First-principles data

crystal & symmetry & case & method & surface formation energy [J/m^2] \\
\hline
SrLaAlO4 & P21/c & (11-1) surface & DFT-r2SCAN & 1.09 \\
η-AuSn4 & Ccce & (130) surface & DFT-r2SCAN & 0.45 \\